Computed values

At the r2SCAN level, Si: silicon with 1 N and 2 S added, and 4 Si removed, in charge state +1, structure 34ea7d shows an energy relative to the starting structure of -0.92 eV.
At the r2SCAN level, SiC: 4H-SiC with 2 C and 1 O added, and 1 Si removed, structure badfee shows an energy relative to the starting structure of -3.03 eV.
At the PBEsol level, ZrO2: monoclinic ZrO2 with 1 C and 2 Y added, and 2 Zr removed, structure 6db395 shows an energy relative to the starting structure of -0.28 eV.
At the PBEsol level, TiN: the TiN(001) surface with 3 O added, structure f76831 shows an energy relative to the starting structure of -1.06 eV.
According to PBEsol, GaN: GaN with 1 C, 1 Si and 2 H added, and 1 Ga removed, in charge state +2, structure 43aeef has an energy relative to the starting structure of -4.09 eV.
At the PBEsol level, WSe2: monolayer WSe2 with 3 Si added and 2 Se removed, structure accbe0 shows an energy relative to the starting structure of -1.73 eV.
At the r2SCAN level, SiO2: α-quartz with 2 H added, structure 01d4c7 shows an energy relative to the starting structure of -1.02 eV.
According to PBEsol, Al2O3: α-Al2O3 with 2 C, 1 O and 1 Si added, and 3 Al removed, in charge state +1, structure 89a0e3 has an energy relative to the starting structure of -0.18 eV.
At the PBEsol level, HfO2: monoclinic HfO2 with 1 O and 1 H added, in charge state +1, structure 25fab2 shows an energy relative to the starting structure of 0.40 eV.
At the r2SCAN level, Ge: the Ge(001) surface with 3 P and 3 H added, structure ea8946 shows an energy relative to the starting structure of -0.03 eV.
At the PBEsol level, AlN: AlN with 3 N, 1 Sc and 1 Si added, and 2 Al removed, in charge state +1, structure c873f2 shows an energy relative to the starting structure of -0.32 eV.
At the r2SCAN level, BN: monolayer hexagonal BN with 3 C and 1 O added, and 3 B removed, structure 185332 shows an energy relative to the starting structure of -3.73 eV.